{"compound": "Au6Pd2Zr", "space_group": "No. 12", "method": "DFT (r2SCAN)", "bare intraband plasma frequency ħω_p [eV]": 4.33, "smallest eigenvalue of the unscreened plasma frequency tensor [eV]": 4.25, "solar absorptance at zero transmittance [%]": 40, "daylight transmittance of a 10 nm film [%]": 20, "width of the hyperbolic frequency range [eV]": 0.00, "mean imaginary part of the interband dielectric function from 800 to 2500 nm": 37}
{"compound": "Al4HfNi2Y", "space_group": "No. 38", "method": "DFT (r2SCAN)", "elastic tensor component C11 [GPa]": 192, "elastic tensor component C12 [GPa]": 107, "elastic tensor component C13 [GPa]": 64.0, "elastic tensor component C22 [GPa]": 221, "elastic tensor component C23 [GPa]": 66.2, "elastic tensor component C33 [GPa]": 208}
{"compound": "Cs3F6V", "space_group": "No. 14", "method": "r2SCAN+U", "total magnetic moment per atom [μ_B/atom]": 0.2}
{"compound": "Fe11O12", "space_group": "P-1", "method": "r2SCAN+U", "hole effective mass mh* at 11° from the (001) normal [mₑ]": 22}
{"compound": "CCuFeLa2", "space_group": "No. 123", "method": "DFT (r2SCAN)", "V/N [Å³ per atom]": 21}
{"compound": "Na3GaCr2S6", "space_group": "C2/m", "method": "DFT (r2SCAN)", "energy offset ΔE to the next same-spin valence band [eV]": 0.00}
{"compound": "BaAg2GeTeS3", "space_group": "P1", "method": "r2SCAN+rVV10 shifted to the HSE06 gap", "refractive index n (λ → ∞)": 2.59, "high-frequency dielectric constant": 6.69, "n at 589 nm": 2.83, "long-wavelength birefringence": 0.194, "Δn(589 nm)": 0.307, "direct-transition absorption onset at α = 1 × 10⁴ cm⁻¹ [eV]": 2.33}
{"compound": "MnGa2Se4 (manganese gallium selenide)", "space_group": "No. 121", "method": "DFT (r2SCAN)", "electron density-of-states effective mass [mₑ]": 0.21, "300 K effective density of conduction-band states NC [per cm³]": 2.4e+18, "splitting between the lowest CB and the next like-spin CB [eV]": 0.28, "hole eff. mass [mₑ]": 1.1, "m*_DOS,h [mₑ]": 4.4, "effective density of states in the valence band at room temperature [per cm³]": 2.3e+20}
{"compound": "TaOSCl7", "space_group": "Pnma", "method": "r2SCAN+rVV10", "theoretical direct band gap with SOC [eV]": 3.04}
{"compound": "FeO6RhSr2", "space_group": "No. 148", "method": "r2SCAN+U", "mean imaginary part of the interband dielectric function from 800 to 2500 nm": 2.2}
{"compound": "GePrRu", "space_group": "No. 129", "method": "DFT (r2SCAN)", "ωp [eV]": 3.25, "rms Fermi velocity ⟨v_F²⟩^(1/2) [×10⁵ m/s]": 3.45, "bulk resistivity × electron mean free path [×10⁻¹⁶ Ω m²]": 16.9, "minimum plasma energy ħω_p [eV]": 3.14, "highest plasma frequency ωp in any direction [eV]": 3.46, "ρ0λ along the best axis [×10⁻¹⁶ Ω m²]": 15.6}
{"compound": "AlAu2Y6", "space_group": "No. 71", "method": "DFT (r2SCAN)", "Fermi-level DOS including spin-orbit effects [per eV per atom]": 0.92}
{"compound": "Ba2Cu2O8PbTl2", "space_group": "No. 139", "method": "r2SCAN shifted to the HSE06 gap", "ordinary refractive index at 589 nm": 5.07, "nc(589 nm)": 2.60}
{"compound": "Ga3Nb2Rh", "space_group": "No. 194", "method": "DFT (r2SCAN)", "g(EF) [per eV per atom]": 0.47}
{"compound": "P2SSc6Se3", "space_group": "No. 12", "method": "hybrid DFT (HSE06)", "theoretical VBM–CBM gap [eV]": 0.0}
{"compound": "TiNbSnC", "space_group": "P63mc", "method": "DFT (r2SCAN)", "unsigned quadrupole coupling constant (QCC) of Nb [MHz]": 19.3, "highest-frequency Nb NQR line [MHz]": 3.21, "EFG tensor eigenvalue Vzz for Sn [×10²¹ V/m²]": -27.8, "(Vxx − Vyy)/Vzz at the Sn site": 0.00, "EFG tensor eigenvalue Vzz for C [×10²¹ V/m²]": 0.10, "(Vxx − Vyy)/Vzz at the C site": 0.00}